DFT results

Crystal & Space group & Functional & Splitting of the conduction edge between the spins by G0W0 from HSE06 with spin-orbit coupling [eV] & Band gap by G0W0 from HSE06 with spin-orbit coupling [eV] & Margin from the conduction edge up to the lowest empty d level by G0W0 from HSE06 with spin-orbit coupling [eV] \\
\hline
β-Mn2V2O7 & C2/m & spin-polarised G0W0@HSE06 (with PBE+U's spin-orbit coupling added) & 0.24 & 2.64 & 0.00 \\
Mn3O4 & I41/amd & spin-polarised G0W0@HSE06 (with PBE+U's spin-orbit coupling added) & 0.00 & 3.36 & 0.00 \\
cubic perovskite cesium manganese fluoride & - & spin-polarised G0W0@HSE06 (with PBE+U's spin-orbit coupling added) & 0.00 & 8.30 & 1.99 \\